Calculated properties

When the etch step CHF3(g) → CHF2 (on 1 O) + F (on 1 Ga) (CHF3 breaking its C-F bond) on pristine amorphous InGaZnO4 surface (in-plane supercell area: 1.16 nm2) is calculated with r2SCAN+rVV10 (remark: one patch of a glass that a learned potential made), the zero-point correction to the activation barrier (from the adsorbed state) is -0.06 eV, the zero-point correction to the transition-state energy (relative to the separated reactants) is -0.05 eV, the zero-point correction to the adsorption energy before reaction is 0.02 eV and the zero-point correction to the reaction energy (from the separated reactants to the product) is 0.01 eV. When an O atom (bonded to 3 In; 3.55 Å from the defect) at interstitial H (charge -1; as H on metal; nearest metals In at 2.0 Å, In at 2.0 Å, In at 2.6 Å, In at 2.8 Å and In at 3.4 Å) in In2O3 in the amorphous phase is calculated with DFT-r2SCAN (remark: such values missed their lab check; a learned potential made the glass; usually not the lowest form at this charge), the quadrupole coupling C_Q of ¹⁷O is 4.42 MHz and the field-gradient asymmetry η is 0.10. We ran harmonic transition-state theory on r2SCAN+rVV10//rev-vdW-DF2 on the dissociation of adsorbed SiClN(CH3)2 to adsorbed N(CH3)2 and SiCl on Sc/Si-terminated ScSi(010) (c < a < b setting) (remark: the same calculation in rev-vdW-DF2 missed its lab check on barriers; a bond is so stretched that an adsorbate may be little more than its pieces; a reactant or product has no intact minimum; further bonds break past the saddle) and found that its log10 of the backward rate constant in s⁻¹ (300 °C, per site at unit coverages) is -0.7. When the decomposition of chemisorbed or physisorbed CH3NH2 to surface-bound CH2NH2 and H on Al/Ni-terminated NiAl(110) is calculated with rev-vdW-DF2 (remark: not checked against measurements), the reaction energy (each species adsorbed separately) is 0.62 eV. When the first intermediate in the aqueous cleavage of the Si-Si bond of SiF3-SiH3 (a cluster model of silicon) by HF2⁻ (3 further explicit waters, etchant at 1 mol/L, associative path; at this point: adduct) is calculated with ωB97M-V/SMD//B3LYP-D4, the Si-Si Wiberg bond order (bond to the leaving group) is 0.90, the intrinsic atomic orbital charge on the central Si is 1.67 e and the intrinsic atomic orbital charge on the leaving Si is 0.30 e. We ran TASK on oxygen vacancy near the a-Al2O3/a-SiO2 interface (layer: amorphous Al2O3, distance from interface 2: 2.1 Å, bonded atoms: 3 Al) (remark: one site in one model; includes a wider rearrangement of the stack; the same calculation in HSE06 missed its lab check) and found that its effective correlation energy U (charge 0) is 3.36 eV. When a rutile cell of 8 TiO2 formula units with 2 Ti replaced with Al and 1 O atom removed (lowest arrangement found, (110) film strained 50% of the way to the lattice of SnO2, space group P1, the ideal rutile cell's axes a ≤ b) is calculated with DFT-PBEsol (remark: the same calculation in r2SCAN+rVV10 missed its lab check; functionals disagree on whether it's polar; the cell is polar, so this may be a frozen ferroelectric's response; its symmetry isn't settled; r2SCAN+rVV10 missed a lab check of how strain shifts anatase's soft mode; undoped rutile TiO2 comes out much too soft), the soft-mode frequency along a is 21 cm-1, the soft-mode frequency along b is 21 cm-1, the soft-mode frequency along c is 16 cm-1, the soft-mode share of the ionic permittivity along a is 0.70, the soft-mode share of the ionic permittivity along b is 0.71 and the soft-mode share of the ionic permittivity along c is 0.12. When the reaction Si-CH3 + NH3 → Si-NH2 + CH4 of one molecule with one Si-CH3 bond in Si40C44H60 model of a-SiC:H at 42 at% H (at one 1.85 Å bond picked for a low transition state, with the attacked Si bonded to 4 C, and the leaving C to 3 H and 1 Si at angles of 105°, 111° and 116° to the bond, with the molecule beside it, before it reacts) is calculated with r2SCAN+rVV10 (remark: the glass is a bond-switching model), the Bader charge of the attacked Si is 2.78 e, the Bader charge of the leaving C is -0.76 e, the Bader charge of the molecule's N is -1.22 e and the Bader charge of the transferred H is 0.41 e. When one Ru atom on a free-standing GaS monolayer missing one S atom from its upper face is calculated with rev-vdW-DF2 on r2SCAN+rVV10 geometries (remark: not checked against measurements; the highest hop lies on one face, not in the crossing; leaving the opening costs more), the barrier to pass through the sheet from its deepest site is 5.09 eV. When Ir(111)-supported Ru4 cluster (adsorption only, no surface reaction) is calculated with r2SCAN+rVV10 (remark: this method missed its lab check), the energy of the heaped or upright form less the flat-lying form is 1.40 eV. We ran DFT-r2SCAN on an In atom (bonded to 6 O at 2.09 to 2.43 Å) in a-InGaZnO (In:Ga:Zn = 2:2:1) (non-defective cell, melt-quench realization 2) (remark: such values missed their lab check, which had only other elements; a learned potential made the glass; the sign means little, as η is near 1) and found that its quadrupole coupling C_Q of ¹¹⁵In is 171 MHz and its field-gradient asymmetry η is 0.93. When a C_O-Sn_Si pair in α-quartz SiO2 in P3221 (charge +1, spin 1/2, about C1 symmetry, nucleus: O with 1 C at 1.36 Å and 1 Si at 1.68 Å, 1.36 Å from the atom with the most spin) is calculated with DFT-HSE06 (remark: this charge is never the stable one), the principal ¹⁷O hyperfine value (smallest in size) is 9.11 MHz, the principal ¹⁷O hyperfine value (middle in size) is 11.0 MHz, the principal ¹⁷O hyperfine value (largest in size) is -46.4 MHz and the core-polarization part of the isotropic ¹⁷O hyperfine coupling is 13.7 MHz. We ran HSE06 on r2SCAN geometries on an O atom (bonded to 3 Ga at 1.86 to 1.92 Å) (the lower in coupling of 2 such) in Ga2O3 in the amorphous phase (non-defective cell, melt-quench realization 3) (remark: such values missed their lab check; a learned potential made the glass) and found that its quadrupole coupling C_Q of ¹⁷O is 3.38 MHz. We ran DFT-PBEsol on Ge-substituted Pca2₁ ZrO2, 6.25% of cation sites (film orientation (001), biaxial strain +1%, one Zr30Ge2O64 SQS, switching path: uniform, via tetragonal) (remark: the same calculation in r2SCAN+rVV10 missed its lab check; the tetragonal structure is distorted; real films switch at far lower fields) and found that its intrinsic coercive field from the path's steepest slope (forward) is 7.5 MV/cm and its intrinsic coercive field from the path's steepest slope (backward) is 7.5 MV/cm. When the gas-phase dissociative electron attachment e⁻ + WCp(CO)(NO) → WCp(CO) + NO⁻ is calculated with B2GP-PLYP-D3(BJ)//ωB97X-D3(BJ) (remark: not checked against measurements; the double hybrid and the other functionals disagree; a ground state's spin is unsure), the thermochemical threshold energy at 0 K is 4.64 eV. We ran DFT-r2SCAN on β-Ga2O3 (C2/m) containing Ta_Ga defects at 6.3×10²⁰ cm⁻³ (1.67% of all Ga sites) (periodic neutral impurity centers, 6 O in the first coordination shell, pristine r2SCAN lattice vectors, non-SOC calculation) (remark: the same calculation in HSE06 missed its lab check) and found that its Fermi level above the valence band edge is 3.834 eV, its rise of the absorption edge is 0.876 eV, its optical effective mass of the electrons is 0.402 m_e and its unscreened plasma energy is 1.48 eV. When SiCl4 on β-Si3N4(0001) with 6.0 F and 6.0 NH per nm² (molecular adsorption, coverage 0.67 nm⁻²) is calculated with ωB97M-V//r2SCAN+rVV10 (remark: not checked against measurements), the adsorption energy (negative if bound) is -0.42 eV. We ran r2SCAN+rVV10 on rescaled r2SCAN geometries on B at a vacancy trap on the Al sublattice of hexagonal Ti2AlC in P63/mmc (B coordinated by 4 Al and 4 Ti, vacancy formation energy included, B referenced to α-rhombohedral boron and removed Al to elemental Al) (remark: not checked against measurements) and found that its solution energy (without zero-point energy) is 2.39 eV. We ran r2SCAN+rVV10 on antipolar orthorhombic (Pbca) HfO2 with Dy on 6.25% of the cation sites and compensating vacancies on 1.56% of the O sites (stress-free, one quasi-random Hf30Dy2O63 cell) (remark: not checked against measurements; 4f levels left out) and found that its computed band gap (counting any defect levels) is 4.40 eV. When the reaction Hf(NMe2)4 → C8H23HfN4* + H* (by C-H scission; Hf(NMe2)4 = tetrakis(dimethylamido)hafnium) at a full inhibitor layer of pyridine (bound by pyridine → pyridine*; 2.5 per nm²), less one molecule per cell, on clean Ru(0001) (1.57 nm² slab cell, gas phase at 10 Pa) is calculated with transition-state theory on r2SCAN+rVV10 (remark: not checked against measurements; other bonds change too; the inhibitors move aside, over an unknown barrier; with estimated vibrations), the log10 of the prefactor of the reaction from the adsorbed state in s⁻¹ (250 °C) is 8.6, the log10 of the rate constant of the reaction from the adsorbed state in s⁻¹ (250 °C) is 9.5, the log10 of the reverse rate constant in s⁻¹ (250 °C) is 8.2 and the log10 of the reaction probability per collision (250 °C) is 0.0. We ran rev-vdW-DF2 on the reaction Mo(OH)F4* + H* → MoF4* + H2O* on the Mo(110) surface (remark: a lower path, on which other bonds change too, may exist) and found that its Mo-O distance in the transition state (breaking bond) is 2.31 Å, its O-H distance in the transition state (forming bond) is 1.25 Å, its magnitude of the transition state's imaginary frequency (rigid slab) is 1306 cm-1, its net Bader charge on the adsorbate in the transition state is -1.41 e and its zero-point correction to the forward barrier is -0.07 eV. We ran harmonic transition-state theory on RPBE//rev-vdW-DF2 on fluorine transfer from adsorbed SiH3F to the Si-terminated (10-11) surface of hexagonal MoSi2 to form adsorbed SiH3 (remark: the reactant is unbound in this method, so this means little) and found that its log10 of the forward rate constant in s⁻¹ (200 °C) is 1.1, its log10 of the forward rate constant in s⁻¹ (300 °C) is 2.9 and its log10 of the forward rate constant in s⁻¹ (400 °C) is 4.2. We ran DFT-r2SCAN on cleavage through a sheet of interstitial H in the (10-10) plane of AlN in P63mc (wurtzite structure, 12.95 H per nm² or 2 per primitive cell of the plane, neutral cell, cut between atomic planes 1.79 Å apart, with Al and N outermost on both sides) (remark: the guests' form in the crystal is probably only metastable) and found that its rigid separation energy (rigidly separated, far apart) is 4.558 J/m². We ran ωB97M-V//ωB97X-D3(BJ) on gaseous RuHCl (name: chlorohydridoruthenium) (remark: not checked against measurements; a ground state's spin is unsure) and found that its vertical ionization energy is 9.97 eV, its adiabatic ionization energy is 8.48 eV, its vertical electron affinity is 2.23 eV and its adiabatic electron affinity is 2.36 eV.